Simulation summary

| Crystal | Symmetry | Case | Theory | Remark | Result | measured |
|---|---|---|---|---|---|---|
| H4NI | P4/nmm, tetragonal | - | LDA | - | formation energy -0.84 eV/atom | H4NI (rock-salt (B1), Fm-3m): formation enthalpy = -202.1 kJ/mol (298 K) |
| ordered MgSn0.75Ge0.25As2 | P1, triclinic | - | TPSS | doubtful: it includes the strain energy of another functional's geometry | formation energy -0.33 eV/atom | - |
| C2H2BClF3N | P-1, triclinic | at 0.5 GPa | HSE06+D3(BJ) | doubtful | hole mass (harmonic mean over directions) 5.052 m_e | - |
| DyFe3B2 | P6/mmm | +4.5% shear strain between [11-20] and [0001] | GGA-PBEsol | - | density of states within about 0.2 eV of the Fermi level 1.441 states/eV per atom; spin polarisation near the Fermi level -61.28 %; largest spin moment on one atom 4.788 μB; energy relative to the unstrained cell 9.727 meV/atom; shear stress 6.478 GPa | - |